DFT results

HfSn2S4 (Pnma) by TASK -> computed excess of the least direct gap over the band gap in TASK 0.00 eV
Fe3Ni (P4/mmm) by r²SCAN -> volume 11.6 Å³/atom
B4O3N2 (P1) by r2SCAN+rVV10 -> bulk modulus 93 GPa
BaAgCuSiTe4 (Cc) by HSE06 -> lattice thermal conductivity in its best direction at 300 K by the Boltzmann equation in HSE06 0.80 W/(m K)
TeSeO4 (Pbam) by the Bethe-Salpeter equation (on r2SCAN's bands) -> binding energy of the lowest singlet exciton by the Bethe-Salpeter equation 0.501 eV, height of the first bright exciton above the lowest singlet 0.000 meV, separation of the lowest singlet from the first that isn't dark 0.000 meV, total oscillator strength of the first bright exciton 1.42 per nm³, best-polarised oscillator strength of the first bright exciton 4.3 per nm³, height of the lowest singlet exciton above the lowest triplet 395.2 meV
LiLuF4 (I41/amd) by r²SCAN -> energy above competing phases 30 meV/atom
SbO2 (Pna21) by r2SCAN, an upper bound -> depth of the polar well 3.1 meV per atom, barrier to reversing the polarisation 3.1 meV per atom
ScTiN2 (R-3m), spin-orbit: if heavy by isotropic Eliashberg theory in r2SCAN -> superconducting temperature by isotropic Eliashberg theory in r2SCAN, with any correction for spin-orbit coupling 1.8 K
Cu2MnGe (110) (I4/mmm) by r²SCAN -> surface energy 1.18 J/m2
cubic AlN (F-43m), temperature: 300 by r2SCAN+rVV10 -> lattice thermal conductivity along c at 300 K by the Boltzmann equation in r2SCAN 321.45 W/(m K); vs experimental value: AlN (P63mc): thermal conductivity 2.5 W/(cm K) (single crystal, 300 K, grown by sublimation)
RaCdSiS4 (Ama2) by r2SCAN+rVV10 -> largest coupling of a longitudinal thickness vibration 2.2 %, largest longitudinal piezoelectric strain coefficient 6.3 pC/N, largest longitudinal piezoelectric stress coefficient 0.35 C/m², largest transverse coefficient e31,f of a clamped film 0.29 C/m², largest longitudinal piezoelectric voltage coefficient 77.7 mV m/N, largest harvesting figure e31,f²/ε 1.1 GPa
BaIn4Se7 (Pc) by the Wannier-Mott model (on r2SCAN's masses and permittivity) (remark: by the Wannier-Mott model) -> computed binding energy of the exciton that the optical gap counts 0.05 eV